Simulation summary

MnPt2Al (#123), (110) surface plane, 4.0 Å film
functional: PBEsol
remark: not the ground state; doubtful
spin polarization near the Fermi level: -18.73 %